First-principles data

Within r2SCAN+rVV10, the Tl (0001)–1L PdS2 interface is found to have a work per unit area to rigidly separate the interface of 0.524 J/m2, an equilibrium interlayer distance d_eq of 2.79 Å, a contact work function of 3.61 eV and a vacuum-level shift ΔE_vac upon sheet adsorption of 0.780 eV.
Within r2SCAN+rVV10, the VS2–1L PtSe2 interface is found to have a work per unit area to rigidly separate the interface of 0.307 J/m2, an equilibrium interlayer distance d_eq of 3.24 Å, a contact work function of 5.68 eV and a vacuum-level shift ΔE_vac upon sheet adsorption of -0.343 eV.